DFT results

At the PBE level, the neutral point defect Ge_Si (next to 3 Ge, 2 Si and 5 W) in orthorhombic ordered WGe0.5Si1.5 [Amm2, No. 38] (simulation box of 36 atoms) shows an average nearest-neighbor outward relaxation at the defect site of 0.024 Å and a maximum change in position of a host atom of 0.030 Å.

According to PET-OMAD-S (machine-learned potential), the neutral point defect v_Si (site 5 of 5) in trigonal CSi5 [P3m1, No. 156] (supercell of 24 atoms, under silicon-rich conditions) has an energy of formation of 2.26 eV.

At the PBEsol level, a (100) slab of monoclinic Co4Pd3 [C2/m, No. 12] (film 5.2 angstroms in thickness) shows an E_vac − E_F of 4.77 eV.

According to r2SCAN, the point defect P_C in tetragonal Si3C [P-4m2, No. 115] (sublattice concentration 1/8) has an electronic DOS in a window of about ±0.4 eV centered on the Fermi energy of 0.087 states/eV per atom.

According to revPBE+D3, a two-dimensional crystal of ordered Sn0.5Ge0.5SSe (remark: doubtful) has a CBM depth below vacuum of 5.37 eV.

At the PW91 level, a two-dimensional crystal of 1T-TiSSe [P3m1, No. 156] (2 monolayers) shows an electronic DOS in a window of about ±0.2 eV centered on the Fermi energy of 0.228 states/eV per atom.

At the PBE level, a (11-20) slab of hexagonal gallium monoarsenide [P6_3/mmc, No. 194] (film 5.6 angstroms in thickness) shows a surface formation energy of 0.38 J/m². Experimentally, GaAs (zinc-blende, F-43m) has a surface energy of 0.86 J/m² ((110) face).

At the PBE level, a neutral B vacancy in Re7B3 [P63mc] (40-atom cell, B-rich) (remark: doubtful: it includes the strain energy of another functional's geometry) shows an energy of formation of 1.07 eV.

At the HSE06@PBE level, a (11-20) slab of trigonal ordered Ga0.5Al0.5P [P3m1, No. 156] (film 9.6 angstroms in thickness) shows a valence band maximum below the vacuum level of 6.08 eV.

According to PBE+D3(BJ), a (100) slab of tetragonal ordered AgI0.5Br0.5 [P4/nmm, No. 129] (film 8.6 angstroms in thickness) has a valence band maximum below the vacuum level of 5.75 eV.

At the SevenNet-0 (machine-learned potential) level, the neutral point defect C_N in rhombohedral ZrNbCN [R3m, No. 160] (28-atom cell, μ_i = μ_i(pure element)) shows an energy of formation of 1.11 eV.

At the PET-MAD-S 1.6 (machine-learned potential) level, monoclinic Cd6TeSSe4 [Cm, No. 8] shows a cell volume per atom of 29.2 A^3/atom.

According to PBE, a (110) slab of half-Heusler TiPtGe (film 8.4 angstroms in thickness) has a CBM depth below vacuum of 4.14 eV.

According to rev-vdW-DF2, the (110) surface of L10 NiPt [P4/mmm] (17.1 Å film) has a computed VBM–CBM gap of 0.00 eV. In the lab, bulk Pt0.5Ni0.5 (alloy, disordered fcc, Fm-3m) shows a band gap of 0 eV (a metal, no gap).

At the PBEsol level, a (010) slab of lautite (CuAsS) (film 7.5 angstroms in thickness) shows a surface formation energy of 0.51 J/m².

At the PET-MAD-S 1.6 (machine-learned potential) level, a (110) slab of tetragonal ordered Hf0.5Zr0.5O2 [I4_1/a, No. 88] (film 5.4 angstroms in thickness) shows a surface formation energy of 1.92 J/m².

At the optB88-vdW level, a (11-20) slab of trigonal In2GaP3 [P3m1, No. 156] (film 10.1 angstroms in thickness) shows a CBM depth below vacuum of 4.13 eV.

According to PBE, monoclinic ordered In1.5Ga0.5NAs [Pm, No. 6] has a density ρ of 6.069 g/cm^3, an average nearest-neighbor distance of 2.249 Å, a length of lattice vector a of 6.134 Å, a lattice parameter b of 3.731 Å, a c lattice constant of 7.081 Å and a ∠(a, c) of the conventional cell of 91.62 °.

According to HSE06@PBE, a two-dimensional crystal of trigonal ZrSSe [P3m1, No. 156] (5 monolayers) (remark: doubtful: the k-mesh, or the interpolation on it, may be too coarse) has a valence band maximum below the vacuum level of 5.98 eV.

According to LDA, orthorhombic ordered InAs0.25Sb0.75 [Amm2, No. 38] has a cell volume per atom of 31.8 A^3/atom.

According to PBE+D3(BJ), berndtite (stannic sulfide) [P-3m1, No. 164] has a cell volume per atom of 22.5 A^3/atom.

At the PBE level, a (11-20) slab of rhombohedral HfSiC2 [R3m, No. 160] (film 6.6 angstroms in thickness) shows a surface formation energy of 1.51 J/m².

According to PBEsol, the neutral point defect In_i in triclinic In2Al5AsSb6 [P1, No. 1] (28-atom cell, μ_i = μ_i(pure element)) (remark: doubtful) has an energy of formation of 1.92 eV.

According to PBEsol, the neutral point defect v_O (next to 1 Ga and 2 Si) in monoclinic Ga2Al2SiO8 [C2/m, No. 12] (26-atom cell, μ_i = μ_i(pure element)) has an energy of formation of 4.86 eV.

According to optB88-vdW, monoclinic Ti3PdSi4 [Pm, No. 6] has an electronic DOS in a window of about ±0.4 eV centered on the Fermi energy of 0.599 states/eV per atom.

According to PBE, tetragonal Cs2PbGeI6 [P4/m, No. 83] has a bulk modulus of 16 GPa.

According to LDA, the point defect Si_Al (site 1 of 2) in monoclinic ordered Sc0.5Al0.5N [Cm, No. 8] (sublattice concentration 1/9) (remark: doubtful: it includes the strain energy of another functional's geometry) has a substitution energy of 0.65 eV.

At the MS2 level, Si2CGe [P3m1] shows a computed VBM–CBM gap of 0.00 eV.

At the PBE level, Al2PSb [P-4m2] shows a length of lattice vector a of 4.141 Å and a c lattice constant of 5.877 Å.

At the r²SCAN+rVV10 level, a neutral N interstitial in ThGa [Pnma] (32-atom cell) shows an electronic DOS in a window of about ±0.4 eV centered on the Fermi energy of 0.749 states/eV per atom.

According to PET-OMat-S (machine-learned potential), the neutral point defect v_Si (site 4 of 8) in orthorhombic ordered Ge0.0625Si0.9375 [Amm2, No. 38] (supercell of 32 atoms, under germanium-rich conditions) has an energy of formation of 3.56 eV.

At the WC level, a two-dimensional crystal of monoclinic ZrSnSe4 [P2/m, No. 10] (2 monolayers) shows an electronic DOS in a window of about ±0.2 eV centered on the Fermi energy of 0.241 states/eV per atom.